Calculated properties

Mn2GaBi (P4/nmm) / r2SCAN meta-GGA / magnetic polarization (J = μ_0M) from r2SCAN: 0.00 T